Calculated properties

With DFT (r2SCAN), we obtain for Zr3NiRh2Ga3 in P-62m an average Bader volume per Zr atom of 13.7 Å3, an average Bader volume per Ni atom of 15.2 Å3, an average Bader volume per Rh atom of 21.5 Å3 and an average Bader volume per Ga atom of 16.3 Å3.

Calculations on the strontium copper scandium sulfide SrCuScS3 in Cmcm, No. 63 with DFT (r2SCAN) yield an average Bader volume per Sr atom of 18.2 Å3, an average Bader volume per Cu atom of 12.4 Å3, an average Bader volume per Sc atom of 10.1 Å3 and an average Bader volume per S atom of 26.5 Å3.

Calculations on the Ca-Pt-Zn-Ga compound CaPtZnGa2 in Imm2, No. 44 with DFT (r2SCAN) yield an average Bader volume per Ca atom of 14.0 Å3, an average Bader volume per Pt atom of 27.3 Å3, an average Bader volume per Zn atom of 15.9 Å3 and an average Bader volume per Ga atom of 19.0 Å3.

With DFT (r2SCAN), we obtain for the barium tantalum fluoride BaTaF7 in Pa-3, No. 205 an average Bader volume per Ba atom of 22.8 Å3, an average Bader volume per Ta atom of 8.5 Å3 and an average Bader volume per F atom of 12.9 Å3.

Calculations on the strontium cobalt oxide Sr3Co2O6 in C2/m, No. 12 with r2SCAN+U yield an average Bader volume per Sr atom of 16.1 Å3, an average Bader volume per Co atom of 9.0 Å3 and an average Bader volume per O atom of 13.9 Å3.

With r2SCAN+rVV10, we obtain for the radium yttrium silver sulfide RaYAgS3 in C2/m, No. 12 an average Bader volume per Ag atom of 21.5 Å3, an average Bader volume per Ra atom of 29.2 Å3, an average Bader volume per Y atom of 14.6 Å3 and an average Bader volume per S atom of 28.8 Å3.

Calculations on the Mg-Zr-Zn compound MgZr2Zn2 in Cmmm, No. 65 with DFT (r2SCAN) yield an average Bader volume per Mg atom of 8.1 Å3, an average Bader volume per Zr atom of 22.5 Å3 and an average Bader volume per Zn atom of 21.3 Å3.

With DFT (r2SCAN), we obtain for the barium platinum copper silicide Ba2Pt6CuSi in R-3m, No. 166 an average Bader volume per Ba atom of 24.6 Å3, an average Bader volume per Pt atom of 22.8 Å3, an average Bader volume per Cu atom of 11.6 Å3 and an average Bader volume per Si atom of 10.4 Å3.

With r2SCAN+U, we obtain for WP4O12 in C2/c an average Bader volume per W atom of 11.4 Å3, an average Bader volume per P atom of 2.9 Å3 and an average Bader volume per O atom of 16.1 Å3.

With DFT (r2SCAN), we obtain for La4Ni2Au5 in P2/m an average Bader volume per La atom of 21.8 Å3, an average Bader volume per Ni atom of 17.7 Å3 and an average Bader volume per Au atom of 27.5 Å3.

Calculations on Ca2Zn7F18 in P-1 with DFT (r2SCAN) yield an average Bader volume per Ca atom of 12.6 Å3, an average Bader volume per Zn atom of 8.7 Å3 and an average Bader volume per F atom of 13.2 Å3.

With DFT (r2SCAN), we obtain for the Y-Mg-Zn-Sn compound YMg2ZnSn2 in Pmc2_1, No. 26 an average Bader volume per Y atom of 17.6 Å3, an average Bader volume per Mg atom of 8.5 Å3, an average Bader volume per Zn atom of 19.9 Å3 and an average Bader volume per Sn atom of 42.9 Å3.

With r2SCAN+rVV10, we obtain for CsTbHgSe3 in Cmcm an average Bader volume per Cs atom of 37.4 Å3, an average Bader volume per Tb atom of 16.9 Å3, an average Bader volume per Hg atom of 24.0 Å3 and an average Bader volume per Se atom of 35.7 Å3.

Calculations on the vanadium chromium carbide VCrC in P2_1/c, No. 14 with DFT (r2SCAN) yield an average Bader volume per V atom of 10.1 Å3, an average Bader volume per Cr atom of 10.7 Å3 and an average Bader volume per C atom of 10.6 Å3.

With DFT (r2SCAN), we obtain for the Ti-Pt-Ga compound Ti6PtGa5 in Immm, No. 71 an average Bader volume per Ti atom of 11.5 Å3, an average Bader volume per Pt atom of 23.9 Å3 and an average Bader volume per Ga atom of 18.6 Å3.

With DFT (r2SCAN), we obtain for Cd2KAtO6 in R3, No. 146 an average Bader volume per K atom of 17.6 Å3, an average Bader volume per Cd atom of 15.8 Å3, an average Bader volume per At atom of 11.7 Å3 and an average Bader volume per O atom of 15.1 Å3.